Task: estimate the rev-vdW-DF2 result for the reaction Ni(CH2CHCH2)(Cp)* → Ni(Cp)* + CH2CHCH2* on Ni-terminated δ-Ni2Si(100) (axes b < a < c) precovered with 3.8 Cl per nm² (surface cell area 1.05 nm²) (remark: the barrier may be too high, as the path starts above the reactants' lowest state; the layer rearranges into a higher form than its reference, and a lower one may exist).
Answer: Ni-C distance in the transition state (breaking bond) 3.00 Å, magnitude of the transition state's imaginary frequency (rigid slab) 65 cm-1, net Bader charge on the adsorbate in the transition state -0.19 e and zero-point correction to the forward barrier -0.06 eV

Q: What does rev-vdW-DF2 give for the reaction Ni(cyclo[C(CHCH3)CHCHCHCH])* → Ni* + cyclo[C(CHCH3)CHCHCHCH]* on Ni/Si-terminated NiSi(010) (axes b < a < c) (remark: the barrier may be far too high, as the path may not begin at the reactant's lowest pose; the path may not begin at the reactant's pose)?
A: The Ni-C distance in the transition state (breaking bond) is 2.13 Å, the magnitude of the transition state's imaginary frequency (rigid slab) is 66 cm-1, the net Bader charge on the adsorbate in the transition state is -1.41 e and the zero-point correction to the forward barrier is -0.04 eV.

Q: What does rev-vdW-DF2 give for the reaction Ni(CH3N(CH3)CH2C(CH3)O)(dmap)* → Ni(dmap)* + CH3N(CH3)CH2C(CH3)O* on Al-terminated NiAl(100) (dmap: 1-dimethylamino-2-propoxide) (remark: an earlier saddle may be higher)?
A: The Ni-C distance in the transition state (breaking bond) is 2.27 Å, the magnitude of the transition state's imaginary frequency (rigid slab) is 51 cm-1, the net Bader charge on the adsorbate in the transition state is -3.29 e and the zero-point correction to the forward barrier is -0.06 eV.